Calculated properties

| Crystal | System | Method | Total Bader charge summed over the adsorbate atoms, net of nuclear charge [e] | E_vac(after adsorption) − E_vac(before adsorption) [eV] |
|---|---|---|---|---|
| N2H4 adsorbed on Si(111), with one Cl on each top Si atom | coverage 0.87 per nm², intact | r2SCAN+rVV10 | 0.00 | 0.41 |